Calculated properties

Formula; Symmetry; Theory; Result
Sc2Fe3Ga4; Cmc21, orthorhombic; DFT-r2SCAN; "spin polarisation of a current along its best direction 7 %; largest altermagnetic splitting 0.27 eV; mean altermagnetic splitting 0.034 eV; lead of the best altermagnetic order over the best other 0.0 meV per magnetic atom"
Dy2Tm3Ge4; P21/c; DFT-r2SCAN; volume 23.2 Å³/atom